## tetragonal TaVRu2 (P4/mmm, no. 123)
DFT-r2SCAN results
number of 5d electrons per tantalum atom in filled states: 3.9
occupied Ta 5d band centre relative to E_F: -2.65 eV
number of 3d electrons per vanadium atom in filled states: 3.8
occupied V 3d band centre relative to E_F: -2.94 eV
number of 4d electrons per ruthenium atom in filled states: 7.3
occupied Ru 4d band centre relative to E_F: -3.17 eV

## rhombohedral CdNi2TeO6 (R3, no. 146)
r²SCAN+U results
number of 5p electrons per tellurium atom in filled states: 1.3
occupied Te 5p band center relative to the valence band maximum: -5.68 eV
number of 2p electrons per oxygen atom in filled states: 5.1
occupied O 2p band center relative to the valence band maximum: -2.99 eV

## 1T-Nb2CS2 (P-3m1, no. 164)
r²SCAN+rVV10 results
number of 4d electrons per niobium atom in filled states: 3.9
number of 2p electrons per carbon atom in filled states: 3.2
occupied C 2p band centre relative to E_F: -4.60 eV
number of 3p electrons per sulfur atom in filled states: 4.4
occupied S 3p band centre relative to E_F: -3.38 eV

## triclinic C12H10Br2N2Zn (P-1, no. 2)
r²SCAN+rVV10 results
number of 2p electrons per nitrogen atom in filled states: 3.6
occupied N 2p band center relative to the valence band maximum: -4.82 eV
number of 1s electrons per hydrogen atom in filled states: 0.7
occupied H 1s band center relative to the valence band maximum: -5.69 eV
number of 3d electrons per zinc atom in filled states: 10
occupied Zn 3d band center relative to the valence band maximum: -5.18 eV

## orthorhombic La3Mg2Zn9 (Immm, no. 71)
DFT-r2SCAN results
number of 5d electrons per lanthanum atom in filled states: 3.1
occupied La 5d band centre relative to E_F: -1.93 eV
number of 4f electrons per lanthanum atom in filled states: 0.2
occupied La 4f band centre relative to E_F: -1.24 eV
number of 3d electrons per zinc atom in filled states: 10
occupied Zn 3d band centre relative to E_F: -7.31 eV

## Ba2Rh6SnAs (R-3)
DFT-r2SCAN results
number of 5p electrons per tin atom in filled states: 2.9
occupied Sn 5p band centre relative to E_F: -3.13 eV
number of 4s electrons per arsenic atom in filled states: 1.6
occupied As 4s band centre relative to E_F: -12.17 eV
number of 4p electrons per arsenic atom in filled states: 3.7
occupied As 4p band centre relative to E_F: -4.43 eV

## tetragonal Y2RhIn (P4/mmm, no. 123)
DFT-r2SCAN results
number of 5p electrons per indium atom in filled states: 2.3
occupied In 5p band centre relative to E_F: -2.13 eV

## tetragonal AcZn2PN4 (I-42m, no. 121)
DFT-r2SCAN results
number of 3p electrons per phosphorus atom in filled states: 1.2
occupied P 3p band center relative to the valence band maximum: -5.35 eV
number of 2p electrons per nitrogen atom in filled states: 4.3
occupied N 2p band center relative to the valence band maximum: -3.12 eV

## VCoB (Pmma)
DFT-r2SCAN results
number of 3d electrons per vanadium atom in filled states: 3.9
occupied V 3d band centre relative to E_F: -2.63 eV
number of 3d electrons per cobalt atom in filled states: 7.7
occupied Co 3d band centre relative to E_F: -2.83 eV
number of 2p electrons per boron atom in filled states: 2.8
occupied B 2p band centre relative to E_F: -4.40 eV

## SrAu8Zn4 (I4/mmm)
DFT-r2SCAN results
number of 5d electrons per gold atom in filled states: 9.8
occupied Au 5d band centre relative to E_F: -4.70 eV
number of 3d electrons per zinc atom in filled states: 10
occupied Zn 3d band centre relative to E_F: -7.83 eV

## rhombohedral EuPaAs2 (R-3m, no. 166)
r²SCAN+rVV10 results
number of 4s electrons per arsenic atom in filled states: 1.4
occupied As 4s band centre relative to E_F: -10.65 eV
number of 4p electrons per arsenic atom in filled states: 3.5
occupied As 4p band centre relative to E_F: -2.71 eV

## hexagonal K3SmGa3B12S12I (P6322, no. 182)
DFT-r2SCAN results
number of 2p electrons per boron atom in filled states: 2.4
number of 3p electrons per sulfur atom in filled states: 4.6
number of 5p electrons per iodine atom in filled states: 5.7
occupied I 5p band center relative to the valence band maximum: -1.05 eV

## monoclinic Sm2CoGe2 (C2/m, no. 12)
DFT-r2SCAN results
number of 4p electrons per germanium atom in filled states: 3.0
occupied Ge 4p band centre relative to E_F: -2.58 eV

## Zr2CoGa8 (P4/mmm)
DFT-r2SCAN results
number of 4p electrons per gallium atom in filled states: 2.0
occupied Ga 4p band centre relative to E_F: -4.22 eV

## triclinic C7H12Cl3NO4 (P-1, no. 2)
r²SCAN+rVV10 results
number of 2p electrons per carbon atom in filled states: 2.6
occupied C 2p band center relative to the valence band maximum: -4.30 eV
number of 1s electrons per hydrogen atom in filled states: 0.6
occupied H 1s band center relative to the valence band maximum: -4.89 eV
number of 2p electrons per oxygen atom in filled states: 4.7
occupied O 2p band center relative to the valence band maximum: -2.92 eV

## tetragonal Rh5CuGa4 (P4/mmm, no. 123)
DFT-r2SCAN results
number of 4p electrons per gallium atom in filled states: 2.0
occupied Ga 4p band centre relative to E_F: -4.60 eV

## triclinic C10H20O2Si (P-1, no. 2)
r²SCAN+rVV10 results
number of 1s electrons per hydrogen atom in filled states: 0.7
occupied H 1s band center relative to the valence band maximum: -4.24 eV
number of 3p electrons per silicon atom in filled states: 1.3
occupied Si 3p band center relative to the valence band maximum: -4.13 eV
number of 2p electrons per carbon atom in filled states: 3.1
occupied C 2p band center relative to the valence band maximum: -3.37 eV

## C14H12Ag2N8S2 (Aea2)
r²SCAN+rVV10 results
number of 1s electrons per hydrogen atom in filled states: 0.6
occupied H 1s band center relative to the valence band maximum: -5.92 eV
number of 3p electrons per sulfur atom in filled states: 4.3
occupied S 3p band center relative to the valence band maximum: -3.12 eV

## orthorhombic Ti3Au2Al3 (Pmmm, no. 47)
DFT-r2SCAN results
number of 3d electrons per titanium atom in filled states: 3.0
occupied Ti 3d band centre relative to E_F: -1.73 eV
number of 5d electrons per gold atom in filled states: 9.5
occupied Au 5d band centre relative to E_F: -5.74 eV
number of 3p electrons per aluminum atom in filled states: 2.5
occupied Al 3p band centre relative to E_F: -3.59 eV

## half-Heusler TiCoAs
DFT-r2SCAN results
number of 4p electrons per arsenic atom in filled states: 3.9
occupied As 4p band center relative to the valence band maximum: -3.79 eV

## tetragonal Ra3InS4Cl (I4/mcm, no. 140)
r²SCAN+rVV10 results
number of 5s electrons per indium atom in filled states: 0.9
occupied In 5s band center relative to the valence band maximum: -6.18 eV
number of 5p electrons per indium atom in filled states: 1.7
number of 3p electrons per sulfur atom in filled states: 5.2
occupied S 3p band center relative to the valence band maximum: -1.15 eV
number of 3p electrons per chlorine atom in filled states: 5.8

## BaSr2In6O12 (P-6)
DFT-r2SCAN results
number of 5p electrons per barium atom in filled states: 5.9
occupied Ba 5p band center relative to the valence band maximum: -11.13 eV
number of 5s electrons per indium atom in filled states: 0.6
occupied In 5s band center relative to the valence band maximum: -4.26 eV
number of 5p electrons per indium atom in filled states: 0.8
occupied In 5p band center relative to the valence band maximum: -2.42 eV

## orthorhombic CaPd3P (Aea2, no. 41)
DFT-r2SCAN results
number of 4d electrons per palladium atom in filled states: 9.3
occupied Pd 4d band centre relative to E_F: -3.12 eV
number of 3p electrons per phosphorus atom in filled states: 3.8
occupied P 3p band centre relative to E_F: -4.55 eV

## Sc3Pd3In2Sn (Amm2)
DFT-r2SCAN results
number of 5p electrons per indium atom in filled states: 2.5
occupied In 5p band centre relative to E_F: -2.51 eV
number of 5s electrons per tin atom in filled states: 1.4
occupied Sn 5s band centre relative to E_F: -7.96 eV
number of 5p electrons per tin atom in filled states: 3.0
occupied Sn 5p band centre relative to E_F: -3.08 eV

## NbNiRhZn (I-4m2)
DFT-r2SCAN results
number of 4d electrons per niobium atom in filled states: 4.4
occupied Nb 4d band centre relative to E_F: -3.20 eV
number of 3d electrons per nickel atom in filled states: 8.8
occupied Ni 3d band centre relative to E_F: -2.41 eV
number of 4d electrons per rhodium atom in filled states: 8.4
occupied Rh 4d band centre relative to E_F: -3.43 eV

## Ca2LaPt2 (P21/m)
DFT-r2SCAN results
number of 5d electrons per lanthanum atom in filled states: 2.3
occupied La 5d band centre relative to E_F: -2.42 eV
number of 4f electrons per lanthanum atom in filled states: 0.2
occupied La 4f band centre relative to E_F: -2.55 eV
number of 5d electrons per platinum atom in filled states: 9.2
occupied Pt 5d band centre relative to E_F: -3.14 eV

## orthorhombic ZrFe2BC (Cmcm, no. 63)
DFT-r2SCAN results
number of 4d electrons per zirconium atom in filled states: 2.9
number of 3d electrons per iron atom in filled states: 6.7
occupied Fe 3d band centre relative to E_F: -3.04 eV
number of 2p electrons per boron atom in filled states: 2.7
occupied B 2p band centre relative to E_F: -3.89 eV
number of 2p electrons per carbon atom in filled states: 3.4

## orthorhombic Sr3Au2Zn (Pnma, no. 62)
DFT-r2SCAN results
number of 5d electrons per gold atom in filled states: 9.9
occupied Au 5d band centre relative to E_F: -4.75 eV
number of 3d electrons per zinc atom in filled states: 10
occupied Zn 3d band centre relative to E_F: -7.68 eV

## cubic PuPt4Ag (F-43m, no. 216)
DFT-r2SCAN results
number of 4d electrons per silver atom in filled states: 9.8
occupied Ag 4d band centre relative to E_F: -4.27 eV

## FrCuF5 (Immm)
DFT-r2SCAN results
number of 3d electrons per copper atom in filled states: 8.6
occupied Cu 3d band center relative to the valence band maximum: -3.98 eV
number of 2p electrons per fluorine atom in filled states: 5.5
occupied F 2p band center relative to the valence band maximum: -1.75 eV

## tetragonal La2CuAu3Ge4 (P-4m2, no. 115)
DFT-r2SCAN results
number of 5d electrons per gold atom in filled states: 9.5
occupied Au 5d band centre relative to E_F: -5.54 eV
number of 4s electrons per germanium atom in filled states: 1.5
occupied Ge 4s band centre relative to E_F: -8.70 eV
number of 4p electrons per germanium atom in filled states: 3.0
occupied Ge 4p band centre relative to E_F: -3.40 eV

## orthorhombic NiHf8Te6 (Pmmn, no. 59)
DFT-r2SCAN results
number of 3d electrons per nickel atom in filled states: 8.7
occupied Ni 3d band centre relative to E_F: -2.59 eV
number of 5d electrons per hafnium atom in filled states: 3.1
occupied Hf 5d band centre relative to E_F: -2.24 eV
number of 5s electrons per tellurium atom in filled states: 1.7
occupied Te 5s band centre relative to E_F: -12.18 eV